Compound & Symmetry & System & Theory & Remark & Result \\
\hline
In$_3$PAs$_2$ & Imm2 & - & SCAN & doubtful: the gap is so narrow that the bands may be inverted & orientationally averaged effective hole mass (harmonic average) 0.053 m₀ \\
Hg$_2$Mg$_3$ZnSe$_6$ & P1 & - & RPBE & doubtful & orientationally averaged effective hole mass (harmonic average) 0.311 m₀ \\
Hf$_5$ZrN$_8$ & R$\bar{3}$m & - & PBEsol & - & orientationally averaged effective hole mass (harmonic average) 0.626 m₀; mixing energy relative to Hf$_3$N$_4$ and Zr$_3$N$_4$ in the Fd$\bar{3}$m structure 5.177 meV atom⁻¹ \\
BeZn$_2$F$_6$ & C222 & - & PBEsol & doubtful & orientationally averaged effective hole mass (harmonic average) 3.564 m₀ \\
CdZn3O4 & Pm & - & r2SCAN & - & orientationally averaged effective hole mass (harmonic average) 0.444 m₀ \\
K$_2$Mg$_2$SbAs & Imma & - & PBEsol & doubtful & orientationally averaged effective hole mass (harmonic average) 0.572 m₀ \\
Zn$_2$NCl & P3m1 & - & r²SCAN+D3(BJ) & doubtful: the gap is so narrow that the bands may be inverted & orientationally averaged effective hole mass (harmonic average) 0.209 m₀ \\
Ca$_6$Ge$_2$SO & C2/m & - & PBEsol & - & orientationally averaged effective hole mass (harmonic average) 0.170 m₀; G$_{VRH}$ 23.74 GPa; E$_{VRH}$ 61.53 GPa; maximum phonon frequency at Γ (simulation cell) 343.1 cm-1; Hill-averaged Poisson ratio 0.296; aggregate compressional wave velocity V$_P$ 5.195 km s⁻¹ \\
WSSe & R3m & - & LDA & - & orientationally averaged effective hole mass (harmonic average) 0.708 m₀ \\
Sb$_4$Se$_3$Te$_3$ & Pm & two-dimensional crystal, 2 ML & r²SCAN+D4 & doubtful & orientationally averaged effective hole mass (harmonic average) 0.304 m₀ \\
Ga2Al3As5 & Cm & - & LDA & - & orientationally averaged effective hole mass (harmonic average) 0.151 m₀ \\
Sn$_2$PtSSe$_5$ & Cm & - & rev-vdW-DF2 & doubtful & orientationally averaged effective hole mass (harmonic average) 0.439 m₀ \\
In$_2$SeS & R3m & - & PBE+D3(BJ) & - & orientationally averaged effective hole mass (harmonic average) 0.170 m₀ \\
LiO4I & I41/a & sheet, 5 layers & PBEsol+D3 & doubtful & orientationally averaged effective hole mass (harmonic average) 5.744 m₀ \\
Bi3SbSe3Te3 & Cm & - & PBE+D3(BJ) & doubtful: the gap is so narrow that the bands may be inverted & orientationally averaged effective hole mass (harmonic average) 0.121 m₀ \\
WMoS$_3$Se & Pm & - & GLLB-SC & - & orientationally averaged effective hole mass (harmonic average) 0.753 m₀ \\
Ge2TeSe & Pmc21 & sheet, 3 layers & vdW-DF-cx & - & orientationally averaged effective hole mass (harmonic average) 0.243 m₀ \\
Al$_3$In$_3$Ga$_2$P$_6$As$_2$ & P1 & - & r2SCAN & - & orientationally averaged effective hole mass (harmonic average) 0.317 m₀; mixing energy relative to In$_3$GaP$_3$As and Al$_3$GaP$_3$As in the Cm structure 3.840 meV atom⁻¹ \\
MgHfTiO$_5$ & Amm2 & - & LDA+U & - & orientationally averaged effective hole mass (harmonic average) 2.761 m₀ \\
SrPbTi$_2$O$_6$ & Fm$\bar{3}$m & - & PBE & doubtful & orientationally averaged effective hole mass (harmonic average) 1.415 m₀ \\
Ca$_4$SbAsSe & P3m1 & - & PBE & doubtful & orientationally averaged effective hole mass (harmonic average) 4.677 m₀ \\
In$_3$Al$_2$GaN$_6$ & Cm & - & PBE & - & orientationally averaged effective hole mass (harmonic average) 0.412 m₀ \\
4H-SnS$_2$ & P6$_3$mc & - & LDA & - & orientationally averaged effective hole mass (harmonic average) 0.800 m₀ \\
CdAlGaSe$_4$ & I$\bar{4}$ & - & r2SCAN & doubtful & orientationally averaged effective hole mass (harmonic average) 0.414 m₀ \\
CdTeMoO$_6$ & P$\bar{4}$2$_1$m & two-dimensional crystal, 2 ML & PBE+D3(BJ) & doubtful & orientationally averaged effective hole mass (harmonic average) 2.112 m₀ \\
SnSb2Te4 & R-3m & sheet, 1 layer & r²SCAN+rVV10 & - & orientationally averaged effective hole mass (harmonic average) 0.162 m₀ \\
Sn2Si3C5 & P3m1 & - & r2SCAN & - & orientationally averaged effective hole mass (harmonic average) 0.514 m₀ \\
Sn$_2$BiSb$_3$Te$_8$ & Cm & - & GLLB-SC & - & orientationally averaged effective hole mass (harmonic average) 0.067 m₀ \\
BiTeCl & P6$_3$mc & two-dimensional crystal, 3 ML & PBE+D3(BJ) & - & orientationally averaged effective hole mass (harmonic average) 1.629 m₀ \\
Janus SnSSe & - & - & PBE+D3(BJ) & - & orientationally averaged effective hole mass (harmonic average) 0.690 m₀ \\
AlGa$_7$P$_2$As$_6$ & Cm & - & PBEsol & - & orientationally averaged effective hole mass (harmonic average) 0.122 m₀; mixing energy relative to Ga$_4$PAs$_3$ and Al$_4$PAs$_3$ in the Amm2 structure 1.629 meV atom⁻¹ \\
Ti$_4$PdPt$_3$SnSi$_3$ & R3m & - & AM05 & - & orientationally averaged effective hole mass (harmonic average) 0.766 m₀ \\